hexagonal GaN, Pb-for-Ga substitution (PbGa), spin-polarized, total moment 0 μB at charge state +1 and 1 μB at charge state 0 by DD-r2SCAN (remark: such barriers missed their lab check, and real ones can be far lower) => activation barrier for capture of an electron at charge +1, Marcus model 0.00 eV, ΔEb for hole capture, q = 0 (classical, from potential energy curves along the configuration coordinate) 1.74 eV, hole capture barrier from Marcus theory (initial charge state 0) 1.73 eV
ZrO2 (polar orthorhombic Pca2₁) doped with Ba on 3.12% of the cation sublattice and charge-balanced by vacancies on 1.56% of O sites, (001) film, 0% biaxial strain, one Zr31BaO63 SQS by r2SCAN+rVV10 => average QTAIM atomic charge of Ba 1.53 e, average QTAIM atomic charge of Zr 2.68 e, average QTAIM atomic charge of O -1.34 e